DFT results

crystal & space group & system & theory & result & measured \\
\hline
MgSiN$_2$ (11$\bar{2}$0) & No. 156 & 6.2 Å film & PBE0@PBE & calculated band gap 3.86 eV & bulk MgSiN2 (Pna21): band gap 5.6 eV (X-ray emission and absorption) \\
wurtzite CuCl (11$\bar{2}$0) & No. 186 & 7.6 Å film & HSE06+D3(BJ) & electron affinity 3.18 eV & - \\